Simulation summary

- Bi₂Te₄Zn (R-3m), two-dimensional (2D) nanosheet, 1 layer: HSE06 EA 4.3 eV
- Na₂O₄SnZn (010) surface (C2/m), 7.9 Å film: PBEsol+D3 EA 3.6 eV